Calculated properties

PBE predicts that the (110) surface of Ge (Ia-3) (7.5 Å film, hydrogen-capped) has an ionization potential (IP) of 4.52 eV.

WC gives a (0001)-oriented slab of Ti (≈9 Å thick, Ti → Ta substitution at the outermost Ti sites) a work function of 5.00 eV.

PBEsol gives the (10-10) surface of Nb2CN (R-3m) (5.4 Å film) an E_surf of 2.92 J/m^2.

PBEsol gives Ge3Sb2SeS2Te3 (Cm) a volume of 26.3 Å³/atom.